First-principles data

Formula & Symmetry & Case & Functional & Remark & Result \\
\hline
amorphous In-Ga-Zn-O (In:Ga:Zn = 4:2:3) & - & O atom (neighbours Ga at 1.80 Å (which has 4 O), Zn at 2.02 Å (5 O), In at 2.05 Å (5 O)), undefected host, quenched structure no. 5, broadening width 1 eV, energies corrected to reproduce the experimental peak in ZnO & r²SCAN with half a core hole & not checked against measurements; a learned potential made the glass & maximum cross-section σ$_{max}$ of the 1st of 5 O K-edge absorption peaks 0.68 Mb; oxygen K-edge photoabsorption cross section at peak 2 of 5 0.68 Mb; σ$_{peak}$ (O K-edge XAS, peak 3 of 5) 0.93 Mb; O K-edge XAS peak cross-section (peak 4 of 5) 0.90 Mb; O K-edge XAS peak cross-section (peak 5 of 5) 0.46 Mb \\
an O vacancy near the interface of SiO2 on Si0.5Ge0.5(001) strained to Si & - & 0.9 Å into the Si0.5Ge0.5 from interface 1, total charge 0, reaction: among the atoms of Si-Si + NH3, a step that breaks N-H and forms Si-H & RPBE & one path at one site in one model; a more direct path may be much lower; not checked against measurements & E$_{a}$,fwd 0.63 eV; backward barrier 0.73 eV \\
ZrO2/SiO2 on Si(001) & - & Si atom (bonded to 1 O at 1.70 Å and 2 Si at 2.42 to 2.43 Å; 0.0 Å from the defect's centre; 0.1 Å into the Si from the Si/SiO2 interface at the channel's lower face) at a Si dangling bond (backed by two Si and one O) (charge -1; 0.1 Å into the Si from the Si/SiO2 interface at the channel's lower face) in a stack & HSE06 ΔSCF & atoms' shifts narrowly missed their lab check; one small model of the interface; the frozen core made Si's shifts 12% too large in test molecules & Si 2p XPS chemical shift from the mean binding energy inside the defect-free silicon -0.56 eV \\
wurtzite AlN & P6$_{3}$mc, no. 186 & Ga–Ge complex (Ga$_\text{Al}$–Ge$_\text{Al}$), charge +1, atom: N with 1 Ge at 1.88 Å, 2 Al at 1.91 Å and 1 Ga at 1.98 Å, 1.9 Å from the defect & PBEsol ΔSCF on r²SCAN geometries & such values missed their lab check & N 1s core-level binding energy shift from the defect-free crystal 1.21 eV \\
amorphous In-Zn oxide (In:Zn = 1:2) & - & O atom (neighbours Zn at 2.00 Å (which has 4 O), Zn at 2.01 Å (4 O), Zn at 2.06 Å (4 O), In at 2.06 Å (4 O); 2.26 Å from the defect) at an O vacancy (charge +2; the missing O was bonded to 2 In and 2 Zn; nearest metals Zn at 2.2 Å, In at 2.5 Å, In at 2.6 Å, Zn at 2.7 Å and Zn at 3.1 Å), 1 eV broadening, energy scale calibrated to ZnO's measured peak & LAK with a full core hole on r²SCAN geometries & not checked against measurements; a learned potential made the glass & maximum cross-section σ$_{max}$ of the 1st of 2 O K-edge absorption peaks 1.18 Mb; oxygen K-edge photoabsorption cross section at peak 2 of 2 0.48 Mb \\
OH-terminated m-HfO$_{2}$($\bar{1}$11) (terminal OH: 2.3 nm⁻², bridging OH: 2.3 nm⁻²) & - & N atom (in C12H29N3Ta; bonded to 2 C and Ta) of the adsorbed product of the step O-H* + Ta(NtBu)(NEt2)3 → O-Ta(NtBu)(NEt2)2* + HNEt2, adsorbate coverage of 0.76 per nm² & PBEsol ΔSCF on r²SCAN+rVV10 geometries & not checked against measurements; the product may have lower forms & shift in N 1s binding energy relative to N bonded to 2 C and Ta in gaseous TBTDET 0.18 eV \\
HfZrO4 & Pc & La on Hf's site next to Y on Zr's site, polar orthorhombic phase, Hf and Zr in alternate (001) planes, charge -1, spin 1/2, about C1 symmetry, nucleus: Zr with 7 O at 2.04 to 2.22 Å, 3.19 Å from the atom with the most spin & PBEsol on HSE06 geometries & this charge is never the stable one; the defect's images may have set the spin's place; the isotropic part is numerically unsure by about 3 MHz; the isotropic part lacks core polarization & a$_{iso}$(⁹¹Zr) 4.62 MHz \\
a single Au adatom on monolayer 1T-PtSe2 & - & - & r²SCAN+rVV10 & may depend on the cell and k-mesh & closest Se separation at the energetically most favourable adsorption site 2.69 Å; adatom height at the lowest-energy site, relative to the outermost atom of the clean surface 1.72 Å; Bader charge in the ground-state adsorption site 0.00 e; adatom local spin magnetic moment, magnitude, by Hirshfeld analysis at the energetically most favourable site 0.13 μ_B \\